- aqueous [IrCl(H2O)5]²⁺, octahedral, singlet: B3LYP-D4/C-PCM with no outer waters (remark: a structure keeps a stray imaginary mode) length of the Ir–Cl bond 2.335 Å, shortest bond distance between iridium and an aqua ligand 2.063 Å, max. iridium–water bond length r(Ir–O_w) 2.108 Å